Computed values

compound, space group, case, method, remark, ΔE_f [eV]
lead cadmium tin sulfide Pb₆CdSnS₈, No. 10, "neutral V_S (next to 2 Cd and 4 Pb), 32-atom cell, from the pure elements", hybrid DFT (HSE06), doubtful: it includes the strain energy of another functional's geometry, 2.33